{"formula": "one Ba interstitial in FSG (SiOF) with 7% F", "case": "q = +2, cell-to-cell mean", "xc": "DD-PBE0 on r²SCAN geometries", "remark": "not checked against measurements; the glass is a bond-switching model", "diffusion barrier for 10 Å of travel starting at the global-minimum site [eV]": 1.28}
{"formula": "gas-phase reaction GaMe2(OiPr) + NH3 → GaMe(NH2)(OiPr) + CH4", "xc": "ωB97M-V//PBE0-D3(BJ)", "remark": "not checked against measurements; the barrier from the reactants' complex may be much higher", "enthalpy of activation at 298 K (one step, relative to separated reactants) [kJ mol⁻¹]": 89.7, "single-step activation free energy from separated reactants at 298 K and 1 bar [kJ mol⁻¹]": 137, "single-step activation free energy from separated reactants at 500 K and 1 bar [kJ mol⁻¹]": 169, "single-step activation free energy from separated reactants at 700 K and 1 bar [kJ mol⁻¹]": 200}
{"formula": "SiI2CH2CHCH2(ads) on CoSi2(111) with Si termination", "xc": "rev-vdW-DF2", "Si–I bond length in the adsorbate [Å]": 2.55}
{"formula": "4H-SiC", "case": "platinum in an interstitial position (Pt_i), lowest formation energy configuration for each q", "xc": "DFT-HSE06", "remark": "not checked against measurements", "(+2/+1) charge transition level above the VBM [eV]": 0.71, "pressure coefficient of the (+2/+1) charge transition level with respect to the valence band edge [meV/GPa]": 1, "pressure derivative of the (+2/+1) level depth below the conduction-band minimum [meV/GPa]": 1}
{"formula": "W(NtBu)2(NMe2)2 adsorbed on bare W(110)", "case": "coverage 0.67 per nm², intact", "xc": "r²SCAN+rVV10", "remark": "partly dissociated, with a bond stretched by over 18%; at best metastable, as a reacted form is lower in r2SCAN+rVV10", "d(W_ads–W_surf), shortest [Å]": 2.65, "min. d(N–W), adsorbate N to surface W [Å]": 1.97, "largest adsorption-induced change in W-N bond length [Å]": 0.501, "largest adsorption-induced change in C-N bond length [Å]": 0.049, "largest adsorption-induced change in C-H bond length [Å]": 0.020}
{"formula": "Au(111) substrate with a pseudomorphic Co coating", "xc": "RPBE", "remark": "the same calculation in r2SCAN+rVV10 missed its lab check on wetting", "formation energy per atom of monolayer 1 relative to the unstrained bulk metal (negative = wetting) [eV]": 1.32, "energy change per atom on transferring metal from its unstrained bulk to monolayer 2 [eV]": 0.06, "energy change per atom on transferring metal from its unstrained bulk to monolayer 3 [eV]": 0.46, "first-monolayer wetting energy per unit area relative to the bulk metal (negative = wetting) [J m-2]": 2.78, "monolayer binding energy per adatom, relative to atoms in vacuum, for the first ML (> 0 if bound) [eV]": 3.03, "burial energy per atom of the first monolayer, below the substrate's top layer [eV]": -0.68}
{"formula": "amorphous InGaZnO4 with 6.9 OH per nm²", "case": "reaction O-H* + O-SiMe2(NMe2)* → (O)2SiMe2* + HNMe2 (later ligand exchange; following O-H* + SiMe2(NMe2)2 → O-SiMe2(NMe2)* + HNMe2; the grafted Si is bonded to one O of the surface), 1.16 nm² cell", "xc": "HSE06-D3(BJ)//r²SCAN+rVV10", "remark": "r2SCAN+rVV10 missed its lab check on barriers; a higher saddle may lie on the way; may be largely strain; one patch of a glass that a learned potential made; the saddle covers only part of the step", "E_act [eV]": 1.25}
{"formula": "the reactant complex of the gas-phase protolysis TiI4 + H2O2 → Ti(OOH)I3 + HI", "case": "singlet", "xc": "ωB97X-D3(BJ)", "ΔS(298 K, 1 bar) relative to separated reactants [J/(mol K)]": -142.4, "sum of Hirshfeld atomic charges Σq over the fragment from reactant 1 [e]": -0.12}
{"formula": "breakup of the free negative ion GeH2FCl⁻ into GeHFCl⁻ and H fragments", "xc": "ωB97M-V//ωB97X-D3(BJ)", "remark": "not checked against measurements", "reaction energy for dissociation at 0 K [eV]": 1.20}
{"formula": "polar orthorhombic (Pca21) ZrO2 with Mg on 3.12% of the cation sites and W on 3.12% of the cation sites", "case": "stress-free, one quasi-random Zr30MgWO64 cell", "xc": "r²SCAN+rVV10", "effective CN of Mg": 6.3, "average first-shell bond length of Mg [Å]": 2.165, "effective CN of Zr": 6.7, "average first-shell bond length of Zr [Å]": 2.142, "effective CN of W": 6.3, "average first-shell bond length of W [Å]": 1.969}
{"formula": "HfO2/SiO2/Si(110)", "case": "O atom (bonded to 1 Si at 1.63 Å and 2 Hf at 2.20 to 2.26 Å; 2.9 Å from the defect's centre; 0.4 Å into the amorphous SiO2 from the SiO2/HfO2 interface nearest the channel's lower face) at interstitial O (charge -2; 0.8 Å into the amorphous HfO2 from the SiO2/HfO2 interface nearest the channel's lower face) in a stack", "xc": "PBEsol ΔSCF on HSE06 geometries", "remark": "atoms' shifts narrowly missed their lab check; one small model of the interface; includes a wider rearrangement of the stack", "defect-induced shift in the O 1s binding energy of the same atom [eV]": -0.88, "O 1s binding-energy shift excluding final-state screening, vs. the same atom with no defect [eV]": -0.92, "final-state term of ΔEB(O 1s) relative to the same atom in the defect-free model [eV]": 0.04}
{"formula": "Br–Sb pair (neutral atoms, isolated)", "case": "most stable electronic state found, E = 0 for the dissociated atoms", "xc": "scalar-relativistic Hartree-Fock", "remark": "not checked against measurements", "interaction energy at a separation of 0.3 Å [eV]": 10580.0, "interaction energy at a separation of 0.35 Å [eV]": 7207.8, "interaction energy at a separation of 0.4 Å [eV]": 5073.3, "interaction energy at a separation of 0.45 Å [eV]": 3573.1, "interaction energy at a separation of 0.5 Å [eV]": 2598.1, "interaction energy at a separation of 0.6 Å [eV]": 1484.8}
{"formula": "gas-phase dissociation Ga(Me-amd)⁺ → Ga + Me-amd⁺ (rearranged)", "case": "Me-amd: N,N'-dimethylacetamidinato", "xc": "ωB97M-V//ωB97X-D3(BJ)", "remark": "not checked against measurements", "reaction energy for dissociation at 0 K [eV]": 4.47}
{"formula": "H–Mn pair (neutral atoms, isolated)", "case": "in the lowest electronic state located", "xc": "scalar-relativistic r²SCAN", "highest occupied molecular orbital energy at a separation of 1.2 Å [eV]": -4.12, "highest occupied molecular orbital energy at a separation of 1.3 Å [eV]": -4.09}
{"formula": "surface reaction Al(CH3CH(CH2)CH3)(acac)(ads) → Al(acac)(ads) + CH3CH(CH2)CH3(ads) on the Al/Ir termination of IrAl(110)", "case": "acac: acetylacetonate", "xc": "RPBE//rev-vdW-DF2", "barrier height from the adsorbed reactant to the transition state [eV]": 0.13}
{"formula": "iPrOH adsorbed on bare monoclinic ZrO2(-111)", "case": "associative (non-dissociative) adsorption at 0.75 nm⁻²", "xc": "ωB97M-V//r²SCAN+rVV10", "electronic adsorption energy ΔE_ads, exothermic negative [eV]": -1.58}
{"formula": "clean (0001) surface of β-Si3N4", "case": "surface N atom (bonded to 2 Si, and to Al of the adsorbate; 0.4 Å below the adsorbate-free surface's top heavy atom; one of 3 alike) beside reacted AlMe2Cl (split into Al (on N), 2 × CH3 (on Si) and Cl (on Si)), surface coverage 0.67 nm⁻²", "xc": "PBEsol ΔSCF on r²SCAN+rVV10 geometries", "remark": "its lab check passed, but had no case like this; the surface is metastable, as it has a lower form; other products may be lower", "N 1s binding energy (referenced to the vacuum level of the adsorbate-free surface, calibrated to one measured line) [eV]": 402.69, "N 1s BE shift from the substrate signal [eV]": -0.12}
{"formula": "the gas-phase dissociative ionization e⁻ + TaMeCl2 → TaCl2 + CH3⁺ + 2 e⁻", "xc": "B2GP-PLYP-D3(BJ)//ωB97X-D3(BJ)", "remark": "not checked against measurements; a ground state's spin is unsure", "thermochemical threshold at 0 K [eV]": 12.79}
{"formula": "thermal ALD of TaSi2 on Si-terminated TaSi2(10-12) from Ta((CH3)3CN)(N(CH3)2)3, then SiH3N(CH3)2", "case": "doses: 10 Pa for 2 s then 100 Pa for 10 s, with 5 s purges", "xc": "a mean-field microkinetic model on r²SCAN+rVV10//rev-vdW-DF2 (worse than guessing on published processes)", "remark": "this model missed its lab check; growth from the precursor alone may be false; the model has no sink for the precursor's carbon, so any that stays limits growth; saturation is unsure, as dense layers rebuild the surface; no growth of TaSi2, with solid Si3N4 favoured; that may be false, as this functional puts deposition too far uphill; not yet steady", "net Si loading per cycle at T = 100 °C [atoms/nm²]": 0.016, "net Ta loading per cycle at T = 100 °C [atoms/nm²]": 0.00, "net Si loading per cycle at T = 200 °C [atoms/nm²]": 0.00, "net Ta loading per cycle at T = 200 °C [atoms/nm²]": 0.00}
{"formula": "CH3OH* → CH2OH* + H* on Rh(111) precovered with 7.0 Cl/nm²", "case": "surface cell area 1.01 nm²", "xc": "rev-vdW-DF2", "remark": "this method missed its lab check on clean surfaces' barriers", "barrier height from the adsorbed reactant to the transition state [eV]": 0.96, "Ea,rev (from separately adsorbed products) [eV]": 0.49, "energy of the activated complex relative to the reactant in the gas phase [eV]": 0.49, "transition-state destabilisation relative to the clean surface, both energies referenced to the gas (positive = less stable) [eV]": 0.47}
{"formula": "amorphous indium-zinc oxide (1:1 In:Zn)", "case": "Zn atom (bonded to 4 O; 2.69 Å from the defect) at an O vacancy (charge +2; the missing O was bonded to 3 In and 2 Zn; nearest metals In at 2.0 Å, In at 2.4 Å, Zn at 2.5 Å, Zn at 2.7 Å and In at 2.7 Å)", "xc": "HSE06 on r²SCAN geometries", "remark": "such values missed their lab check; a learned potential made the glass", "⁶⁷Zn NQCC (C_Q) [MHz]": -19.5}
{"formula": "aqueous cleavage of the Si-Si bond of Si(SiH3)(PH2)(OH)-SiH3 (a cluster model of silicon with phosphorus) by HF", "case": "explicit solvation by 3 further H2O, 1 mol dm⁻³ etchant, by an associative mechanism", "xc": "ωB97M-V/C-PCM//B3LYP-D4", "remark": "this method missed its lab check", "ΔG of the reactant complex vs. separated reactants (25 °C) [kJ mol⁻¹]": 24.9, "Gibbs energy change at 25 °C on going from the separated reactants to transition state 1 (Si-F formation accompanied by 2 H transfers) [kJ mol⁻¹]": 71.5, "ΔG(separated reactants → intermediate adduct) at 25 °C [kJ mol⁻¹]": 59.5, "ΔG(TS2) vs. separated reactants (Si–Si cleavage, 2 H transfers, 25 °C) [kJ mol⁻¹]": 102.9, "Gibbs energy ΔG of the post-reactive complex relative to the reactants at infinite separation (25 °C) [kJ mol⁻¹]": -92.7}
{"formula": "amorphous MoO3 with 4.1 OH per nm² (a model of molybdenum's native oxide)", "case": "reaction O-H* + Hf(NO3)4 → O-Hf(NO3)3* + HNO3, 1.46 nm² cell, gas at 10 Pa", "xc": "transition-state theory on ωB97M-V//r²SCAN+rVV10", "remark": "r2SCAN+rVV10 missed its lab check on sticking probabilities; a structure isn't fully relaxed; one patch of a glass that a learned potential made", "log10 of the net turnover frequency in s⁻¹ at 150 °C, neglecting competing reactions": 1.8, "log10 of the net turnover frequency in s⁻¹ at 250 °C, neglecting competing reactions": 1.3, "log10 of the net turnover frequency in s⁻¹ at 350 °C, neglecting competing reactions": 0.9, "log10 of the net turnover frequency in s⁻¹ at 450 °C, neglecting competing reactions": 0.7}
{"formula": "Pd2 Si1", "sg": "P-62m, #189", "case": "oxygen in an interstitial position (O_i), p(H2O) = p(H2) = 1 bar, assuming no compound formation", "xc": "r²SCAN+rVV10 on rescaled r²SCAN geometries", "remark": "not checked against measurements", "common logarithm of the equilibrium O-to-host atom ratio in solid solution at 100 °C": -24.9, "common logarithm of the equilibrium O-to-host atom ratio in solid solution at 400 °C": -14.4, "common logarithm of the equilibrium O-to-host atom ratio in solid solution at 800 °C": -9.4}
{"formula": "pyridine adsorbed on fluorinated bixbyite Y2O3(111), with 3.1 bridging F per nm²", "case": "associative (non-dissociative) adsorption at 0.52 nm⁻²", "xc": "r²SCAN+rVV10", "remark": "not checked against measurements", "electronic adsorption energy ΔE_ads, exothermic negative [eV]": -1.36}
{"formula": "XeF2(ads) on Si0.5Ge0.5(100)-(2×1)-Cl, with two Cl per dimer, one on each atom", "case": "associative (non-dissociative) adsorption at 0.82 nm⁻²", "xc": "r²SCAN+rVV10", "remark": "one random arrangement of the alloy; at best metastable, as a reacted form is lower in r2SCAN+rVV10", "minimum non-bonding separation of adsorbate F from surface Ge [Å]": 2.98, "largest adsorption-induced change in Xe-F bond length [Å]": 0.053}
{"formula": "unimolecular gas-phase decomposition of BF2(OH) to BF2 + OH", "xc": "PBE0-D3(BJ)//ωB97X-D3(BJ)", "remark": "not checked against measurements", "bond dissociation energy at 0 K [eV]": 6.27}
{"formula": "tetragonal P42/nmc ZrO2 with Al and Mo substituting 12.5% and 6.25% of the cations, respectively", "case": "zero pressure, one Zr26Al4Mo2O64 SQS", "xc": "r²SCAN+rVV10", "remark": "the tetragonal cell is distorted, and is tetragonal only on average", "Z*(Al), mean [e]": 3.30, "Z*(Zr), mean [e]": 5.36, "Z*(Mo), mean [e]": 6.22, "Z*(O), mean [e]": -2.58}
{"formula": "polar o-ZrO2 co-doped on the cation sublattice with Al (12.5%) and Nb (12.5%)", "case": "mechanically free, single Zr24Al4Nb4O64 SQS, monodomain, long axis as 1, polarization as 3, sign of P taken from the fluorite reference", "xc": "r²SCAN+rVV10", "remark": "not checked against measurements", "elastic modulus C44 [GPa]": 70, "elastic modulus C55 [GPa]": 47, "elastic modulus C66 [GPa]": 85}
{"formula": "SiH4* dissociation to SiH3* + H* over Cl-precovered (7.3 nm⁻²), Si-terminated C54-TiSi2(111)", "case": "surface cell area 1.36 nm²", "xc": "RPBE//rev-vdW-DF2", "remark": "the layer has a lower arrangement that the search missed; the surface itself rearranges; counts from the reactant's rearranged layer; the top may be too high, as its layer is in a higher form than the reactant's; may include a further rebuilding of the surface; the clean surface's value is doubtful; it binds differently on the clean surface", "transition-state destabilisation relative to the clean surface, both energies referenced to the gas (positive = less stable) [eV]": 0.97}
{"formula": "AlN (wurtzite), Zn content 8.33% and Si content 8.33% of cation sites", "case": "(0001) film, -2% biaxial strain, one Al40Zn4Si4N48 SQS", "xc": "DFT-r2SCAN", "remark": "the same calculation in r2SCAN+rVV10 missed its lab check", "ε∞ perpendicular to c": 4.27, "out-of-plane optical dielectric constant (parallel to c)": 4.54}
{"formula": "fcc Cu", "case": "interstitial boron diffusion, path: the lowest for long-range travel", "xc": "DFT-PBEsol", "migration energy barrier [eV]": 0.95}